formula  space group  case  theory  remark  isotropic ⁶⁹Ga hyperfine coupling a [MHz]  axial ⁶⁹Ga hyperfine coupling b (A∥ = a + 2b) [MHz]
wurtzite GaN  P6_3mc  Ni_i center, charge +1, spin 1/2, about Cs symmetry, nucleus: Ga with 4 N at 1.90 to 2.10 Å and 1 Ni at 2.31 Å, 2.31 Å from the atom with the most spin, mean of 2 alike  r²SCAN on HSE06 geometries  the isotropic part lacks core polarization; in a test radical the isotropic part was over 25% off the all-electron value  -37.6  2.88